Formula & System & Method & Remark & Result \\
\hline
the reaction CCHCHCC* → CCHCHC* + C* on Rh(100) & - & harmonic transition-state theory on RPBE//rev-vdW-DF2 & - & log10 of the forward rate constant in s⁻¹ at 200 °C 2.1; log10 of the forward rate constant in s⁻¹ at 300 °C 3.9; log10 of the forward rate constant in s⁻¹ at 400 °C 5.1; log10 of the reverse rate constant in s⁻¹ at 300 °C, per site at unit coverages -3.5 \\
dissociation of adsorbed C$_2$H$_5$ into CH$_3$CH* and H* on Al-terminated NiAl(100) & - & harmonic transition-state theory on rev-vdW-DF2 & this method missed its lab check on barriers & log10 of the forward rate constant in s⁻¹ at 200 °C 0.4; log10 of the forward rate constant in s⁻¹ at 300 °C 2.5; log10 of the forward rate constant in s⁻¹ at 400 °C 4.0; log10 of the reverse rate constant in s⁻¹ at 300 °C, per site at unit coverages 0.8 \\
reaction Ir(EtCp)(cod)* → Ir(EtCp)* + cod* on Ir(211) precovered with 7.7 CO per nm² & 1.82 nm² cell, cod: 1,5-cyclooctadiene & harmonic transition-state theory on rev-vdW-DF2 & this method missed its lab check on clean surfaces' barriers; the path may rise further; only an estimate, as no saddle converged; may be too fast, as any rise to the separated fragments isn't counted & log10 of the forward rate constant in s⁻¹ at 200 °C -25.2; log10 of the forward rate constant in s⁻¹ at 300 °C -18.4; log10 of the forward rate constant in s⁻¹ at 400 °C -13.6; log10(reaction probability per collision from the gas) at 300 °C, site blocking by the layer ignored -21.3 \\
reaction of adsorbed Al(CH$_3$)$_3$ with adsorbed MoF$_5$ to form adsorbed Al(CH$_3$)$_3$F and MoF$_4$ on Mo(110) & - & harmonic transition-state theory on r2SCAN+rVV10//rev-vdW-DF2 & the same calculation in rev-vdW-DF2 missed its lab check on barriers; only an estimate, as no saddle converged; further bonds break past the saddle & log10 of the forward reaction rate per site in s⁻¹ at unit coverages and 200 °C 4.3; log10 of the forward reaction rate per site in s⁻¹ at unit coverages and 300 °C 6.1; log10 of the forward reaction rate per site in s⁻¹ at unit coverages and 400 °C 7.3; log10 of the reverse rate constant in s⁻¹ at 300 °C, per site at unit coverages 2.4 \\
ScBr$_3$* → ScBr$_2$* + Br* on Al/Sc-terminated Al$_3$Sc(111) with 5.2 preadsorbed C$_2$H$_5$ per nm² & slab area 1.16 × 10⁻¹⁴ cm² per cell & harmonic transition-state theory on r2SCAN+rVV10//rev-vdW-DF2 & the same calculation in rev-vdW-DF2 missed its lab check on clean surfaces' barriers; the layer rearranges into a higher form than its reference, and a lower one may exist; getting through the layer probably has a higher barrier; may be too fast, as any rise to the separated fragments isn't counted & log10 of the forward rate constant in s⁻¹ at 200 °C 3.2; log10 of the forward rate constant in s⁻¹ at 300 °C 4.7; log10 of the forward rate constant in s⁻¹ at 400 °C 5.8; log10(reaction probability per collision from the gas) at 300 °C, site blocking by the layer ignored -0.5 \\
reaction AlH3(N(CH3)3)* → AlH2(N(CH3)3)* + H* on Al-terminated Al3Ta(110) precovered with 3.6 N(CH3)2 per nm² & slab area 1.4 × 10⁻¹⁴ cm² per cell & harmonic transition-state theory on optB88-vdW//rev-vdW-DF2 & the same calculation in rev-vdW-DF2 missed its lab check on clean surfaces' barriers; an adsorbed state may be short-lived; the layer rearranges into a higher form than its reference, and a lower one may exist; only an estimate, as no saddle converged; may be too fast, as any rise to the separated fragments isn't counted & log10 of the forward rate constant in s⁻¹ at 200 °C 9.6; log10 of the forward rate constant in s⁻¹ at 300 °C 9.6; log10 of the forward rate constant in s⁻¹ at 400 °C 9.6 \\
bond scission in adsorbed CCHCHCHCC yielding CCCHCHCC* + H* on the Si/Ti-terminated (131) plane of the C54 polymorph of TiSi$_2$ (Miller indices for a < b < c) & - & harmonic transition-state theory on r2SCAN+rVV10//rev-vdW-DF2 & the same calculation in rev-vdW-DF2 missed its lab check on barriers; the surface itself rearranges; a much lower path may exist & log10 of the forward rate constant in s⁻¹ at 200 °C -1.7; log10 of the forward rate constant in s⁻¹ at 300 °C 1.0; log10 of the forward rate constant in s⁻¹ at 400 °C 2.8; log10 of the reverse rate constant in s⁻¹ at 300 °C, per site at unit coverages 2.9 \\
dissociation of adsorbed HCHO into adsorbed CH$_2$ and O on Ru(0001) at an EtCp precoverage of 1.9 nm⁻² & slab area 1.59 × 10⁻¹⁴ cm² per cell & harmonic transition-state theory on RPBE//rev-vdW-DF2 & - & log10 of the forward rate constant in s⁻¹ at 200 °C 2.1; log10 of the forward rate constant in s⁻¹ at 300 °C 4.1; log10 of the forward rate constant in s⁻¹ at 400 °C 5.5 \\
reaction H2* → 2 H* on Al-terminated Al3Ti(110) precovered with 21.4 H per nm² & slab area 1.4 × 10⁻¹⁴ cm² per cell & harmonic transition-state theory on optB88-vdW//rev-vdW-DF2 & the same calculation in rev-vdW-DF2 missed its lab check on clean surfaces' barriers; the barrier may be too high, as the path starts above the reactants' lowest state; the layer rearranges into a higher form than its reference, and a lower one may exist; DFT didn't follow the whole path & log10 of the forward rate constant in s⁻¹ at 200 °C -6.1; log10 of the forward rate constant in s⁻¹ at 300 °C -3.3; log10 of the forward rate constant in s⁻¹ at 400 °C -1.3; log10(reaction probability per collision from the gas) at 300 °C, site blocking by the layer ignored -15.5 \\
F-transfer step from adsorbed CFO to the Pt(111) surface, CFO* → CO* + F* & - & harmonic transition-state theory on RPBE//rev-vdW-DF2 & - & log10 of the forward rate constant in s⁻¹ at 200 °C 8.6; log10 of the forward rate constant in s⁻¹ at 300 °C 9.3; log10 of the forward rate constant in s⁻¹ at 400 °C 9.8; log10 of the reverse rate constant in s⁻¹ at 300 °C, per site at unit coverages 8.6 \\
reaction Mo((CH3)3CN)(N(CH3)2)2* → Mo((CH3)3CN)(N(CH3)2)* + N(CH3)2* on Mo/N-terminated β-Mo2N(001) & - & harmonic transition-state theory on rev-vdW-DF2 & this method missed its lab check on barriers; the program warned about an electronic state; only an estimate, as no saddle converged & log10 of the forward rate constant in s⁻¹ at 200 °C 8.5; log10 of the forward rate constant in s⁻¹ at 300 °C 9.3; log10 of the forward rate constant in s⁻¹ at 400 °C 9.9; log10 of the reverse rate constant in s⁻¹ at 300 °C, per site at unit coverages 7.6 \\
decomposition of Hf(CH$_3$)* to Hf* + CH$_3$* on Si-terminated HfSi(210), axes b < c < a & - & harmonic transition-state theory on rev-vdW-DF2 & this method missed its lab check on barriers & log10 of the forward rate constant in s⁻¹ at 200 °C -2.0; log10 of the forward rate constant in s⁻¹ at 300 °C 0.6; log10 of the forward rate constant in s⁻¹ at 400 °C 2.5; log10 of the reverse rate constant in s⁻¹ at 300 °C, per site at unit coverages 10.3 \\
reaction Hf(CH3)2Cp2* → Hf(CH2)(CH3)Cp2* + H* on Hf/N-terminated HfN(100) & - & harmonic transition-state theory on r2SCAN+rVV10//rev-vdW-DF2 & the same calculation in rev-vdW-DF2 missed its lab check on barriers; an adsorbed state has a lower form, perhaps behind a barrier; the barrier may be too low, as DFT didn't follow the whole path & log10 of the forward rate constant in s⁻¹ at 200 °C 1.9; log10 of the forward rate constant in s⁻¹ at 300 °C 3.6; log10 of the forward rate constant in s⁻¹ at 400 °C 4.9 \\
the reaction CCH2NH2* → CCHNH2* + H* on Co/Si-terminated CoSi2(110) & - & harmonic transition-state theory on optB88-vdW//rev-vdW-DF2 & the same calculation in rev-vdW-DF2 missed its lab check on barriers & log10 of the forward rate constant in s⁻¹ at 200 °C 4.6; log10 of the forward rate constant in s⁻¹ at 300 °C 6.2; log10 of the forward rate constant in s⁻¹ at 400 °C 7.4; log10 of the reverse rate constant in s⁻¹ at 300 °C, per site at unit coverages 4.8 \\
the reaction Zr(CH3CH(CH2)CH3)CpCl2* → ZrCpCl2* + CH3CH(CH2)CH3* on Al-terminated D023-ZrAl3(110) & - & harmonic transition-state theory on rev-vdW-DF2 & this method missed its lab check on barriers; the barrier may be too low, as DFT didn't follow the whole path & log10 of the forward rate constant in s⁻¹ at 200 °C 11.5; log10 of the forward rate constant in s⁻¹ at 300 °C 11.7; log10 of the forward rate constant in s⁻¹ at 400 °C 11.8; log10 of the reverse rate constant in s⁻¹ at 300 °C, per site at unit coverages 3.5 \\
reaction CuI* + H* → Cu* + HI* on Al-terminated θ-CuAl2(001) precovered with 19.2 H per nm² & slab area 1.46 × 10⁻¹⁴ cm² per cell & harmonic transition-state theory on rev-vdW-DF2 & this method missed its lab check on clean surfaces' barriers; the layer rearranges into a higher form than its reference, and a lower one may exist; the path's real top is probably higher; only an estimate, as no saddle converged & log10 of the forward reaction rate per site in s⁻¹ at unit coverages and 200 °C -6.2; log10 of the forward reaction rate per site in s⁻¹ at unit coverages and 300 °C -2.9; log10 of the forward reaction rate per site in s⁻¹ at unit coverages and 400 °C -0.6 \\
the reaction SiIOC(CH3)(CHC(CH3)(O))* → SiOC(CH3)(CHC(CH3)(O))* + I* on Sc/Si-terminated ScSi(010) (axes c < a < b) & - & harmonic transition-state theory on r2SCAN+rVV10//rev-vdW-DF2 & the same calculation in rev-vdW-DF2 missed its lab check on barriers & log10 of the forward rate constant in s⁻¹ at 200 °C 11.5; log10 of the forward rate constant in s⁻¹ at 300 °C 11.7; log10 of the forward rate constant in s⁻¹ at 400 °C 11.8; log10 of the reverse rate constant in s⁻¹ at 300 °C, per site at unit coverages 2.7 \\
SiHCl$_3$(ads) → SiHCl$_2$(ads) + Cl(ads) on TaSi$_2$(10$\bar{1}$2) (Si termination, Si precoverage 11.8 nm⁻²) & slab area 1.53 × 10⁻¹⁴ cm² per cell & harmonic transition-state theory on r2SCAN+rVV10//rev-vdW-DF2 & the same calculation in rev-vdW-DF2 missed its lab check on clean surfaces' barriers & log10 of the forward rate constant in s⁻¹ at 200 °C 4.9; log10 of the forward rate constant in s⁻¹ at 300 °C 6.2; log10 of the forward rate constant in s⁻¹ at 400 °C 7.1; log10 of the reverse rate constant in s⁻¹ at 300 °C, per site at unit coverages -3.8; log10 of the reaction probability per incident gas molecule at 300 °C -5.7 \\
SiCH3* + H* -> CH4* + Si* step on the W(110) slab & - & harmonic transition-state theory on RPBE//rev-vdW-DF2 & only an estimate, as no saddle converged & log10 of the forward reaction rate per site in s⁻¹ at unit coverages and 200 °C -7.1; log10 of the forward reaction rate per site in s⁻¹ at unit coverages and 300 °C -3.7; log10 of the forward reaction rate per site in s⁻¹ at unit coverages and 400 °C -1.2; log10 of the reverse rate constant in s⁻¹ at 300 °C, per site at unit coverages 1.4 \\
reaction Ni(tmeda)Cl2* → NiCl2* + tmeda* on Ni/Si-terminated NiSi(111) precovered with 7.8 Ni per nm² & 1.54 nm² cell, tmeda: tetramethylethylenediamine & harmonic transition-state theory on r2SCAN+rVV10//rev-vdW-DF2 & the same calculation in rev-vdW-DF2 missed its lab check on clean surfaces' barriers; an adsorbed state may be short-lived; it may split as it lands; the path may rise further; only an estimate, as no saddle converged; may be too fast, as any rise to the separated fragments isn't counted; may be bound too weakly, as this method favours another spin & log10 of the forward rate constant in s⁻¹ at 200 °C 8.1; log10 of the forward rate constant in s⁻¹ at 300 °C 8.8; log10 of the forward rate constant in s⁻¹ at 400 °C 9.2 \\
dissociation of adsorbed SiHI$_2$ into SiHI* and I* on Si-terminated Mo$_5$Si$_3$(110) & - & harmonic transition-state theory on optB88-vdW//rev-vdW-DF2 & the same calculation in rev-vdW-DF2 missed its lab check on barriers & log10 of the forward rate constant in s⁻¹ at 200 °C 7.5; log10 of the forward rate constant in s⁻¹ at 300 °C 8.4; log10 of the forward rate constant in s⁻¹ at 400 °C 9.0; log10 of the reverse rate constant in s⁻¹ at 300 °C, per site at unit coverages 3.1 \\
reaction H2* → 2 H* on Ru/Si-terminated CsCl-type RuSi(110) precovered with 8.2 Cl per nm² & slab area 0.97 × 10⁻¹⁴ cm² per cell & harmonic transition-state theory on rev-vdW-DF2 & this method missed its lab check on clean surfaces' barriers; the layer rearranges into a higher form than its reference, and a lower one may exist; the layer has a lower arrangement that the search missed; the surface itself rearranges; the search may have missed a lower arrangement of the layer & log10 of the forward rate constant in s⁻¹ at 200 °C 5.0; log10 of the forward rate constant in s⁻¹ at 300 °C 6.3; log10 of the forward rate constant in s⁻¹ at 400 °C 7.3 \\
dissociation of adsorbed CHNC(CH$_3$)NCH into adsorbed CHNC(CH$_3$)NC and H on the Al/Ru-terminated RuAl(110) surface & - & harmonic transition-state theory on r2SCAN+rVV10//rev-vdW-DF2 & the same calculation in rev-vdW-DF2 missed its lab check on barriers; the slab's lower magnetic state isn't used & log10 of the forward rate constant in s⁻¹ at 200 °C 10.5; log10 of the forward rate constant in s⁻¹ at 300 °C 11.0; log10 of the forward rate constant in s⁻¹ at 400 °C 11.4; log10 of the reverse rate constant in s⁻¹ at 300 °C, per site at unit coverages 3.7 \\
the reaction TaCp(CO)3* → TaCp(CO)2* + CO* on N-terminated ε-TaN(10-11) & - & harmonic transition-state theory on optB88-vdW//rev-vdW-DF2 & the same calculation in rev-vdW-DF2 missed its lab check on barriers; the saddle has no imaginary mode on a rigid slab; an earlier saddle may be higher & log10 of the forward rate constant in s⁻¹ at 200 °C 10.3; log10 of the forward rate constant in s⁻¹ at 300 °C 10.9; log10 of the forward rate constant in s⁻¹ at 400 °C 11.2 \\